DFT results

Formula; Space group; Case; Functional; Remark; ΔE_sub [eV]
L12 Pt3Co; -; Pd_Co center, 1 in 8; MACE-MPA-0 (machine-learned potential); -; 0.01
Sr2CaSnTe4; P2/m; Bi substituting for Sn, 1 in 4; r2SCAN; -; 1.39
Y4Ge2N; I4/mmm, No. 139; As_Ge center, 1 in 10; MACE-MPA-0 (machine-learned potential); -; -1.04
InNb2Hf2; I4/mmm, No. 139; Mg_In center, 1 in 5; vdW-DF2; doubtful: it includes the strain energy of another functional's geometry; -0.01
Cu2K3RbAs2; Pm, No. 6; Zn_Cu center, 1 in 8; r2SCAN; doubtful; 0.48
GaHg2CuTe4; I-42m, No. 121; Sb_Te center, 1 in 16; LDA; doubtful: it includes the strain energy of another functional's geometry; 0.64
beta-niobium subcarbide; P-31m, No. 162; Cr_Nb center, 1 in 18; PET-OMat-S (machine-learned potential); -; 1.13
tellurium; P3121, No. 152; In_Te center, 1 in 27; OFR2; doubtful: it includes the strain energy of another functional's geometry; -0.19
keatite (SiO2); P43212; S substituting for O (site 1 of 3), 1 in 24; PBEsol; -; 3.69
TaWMo3; I4mm; Zr substituting for W, 1 in 5; r²SCAN+SOC; -; 0.08
Sn6Nb6Ca; P6/mmm, No. 191; Pb_Sn center (site 2 of 3), 1 in 18; HSE06; -; 0.56
scheelite-type yttrium orthovanadate; -; In_Y center, 1 in 4; HSE06; -; 6.61